First-principles data

* IrY<sub>5</sub>Zn<sub>4</sub> [P4/mmm, No. 123]: PBEsol (remark: without LO-TO splitting) maximum zone-center phonon frequency (no LO-TO splitting) 199 cm-1
* Au<sub>6</sub>MgPd [Fmmm, No. 69]: PBEsol (remark: without LO-TO splitting) maximum zone-center phonon frequency (no LO-TO splitting) 240 cm-1
* Sb<sub>2</sub>Te<sub>5</sub> [C2/m, No. 12]: rVV10 (remark: without LO-TO splitting) maximum zone-center phonon frequency (no LO-TO splitting) 164 cm-1
* Bi<sub>2</sub>F<sub>8</sub>Ni [C2/m, No. 12]: rVV10 (remark: not the ground state; without LO-TO splitting) maximum zone-center phonon frequency (no LO-TO splitting) 412 cm-1
* Ag<sub>3</sub>Cu<sub>2</sub> [R-3m, No. 166]: PBEsol (remark: without LO-TO splitting) maximum zone-center phonon frequency (no LO-TO splitting) 239 cm-1
* N<sub>4</sub>NbZr<sub>4</sub> [I4/m, No. 87]: PBEsol (remark: without LO-TO splitting) maximum zone-center phonon frequency (no LO-TO splitting) 583 cm-1
* CoPtSi [F-43m, No. 216]: MACE-MPA-0 (machine-learned potential) (remark: without LO-TO splitting) maximum zone-center phonon frequency (no LO-TO splitting) 329 cm-1
* Co<sub>6</sub>Pd [I4/mmm, No. 139]: MEAM (force field) (remark: without LO-TO splitting) maximum zone-center phonon frequency (no LO-TO splitting) 297 cm-1
* ordered Hf<sub>0.5</sub>Zr<sub>0.5</sub>S<sub>1.5</sub>Se<sub>0.5</sub> [C2/m, No. 12]: rVV10 (remark: without LO-TO splitting) maximum zone-center phonon frequency (no LO-TO splitting) 316 cm-1
* Rb2CdSbH [P21/m]: PET-OMat-S (machine-learned potential) (remark: without LO-TO splitting) maximum zone-center phonon frequency (no LO-TO splitting) 1165 cm-1
* AuGa<sub>6</sub>Ru<sub>5</sub> [Immm, No. 71]: PET-OMAD-S (machine-learned potential) (remark: without LO-TO splitting) maximum zone-center phonon frequency (no LO-TO splitting) 252 cm-1
* InNi<sub>8</sub>Sn<sub>2</sub> [Immm, No. 71]: PBEsol (remark: without LO-TO splitting) maximum zone-center phonon frequency (no LO-TO splitting) 266 cm-1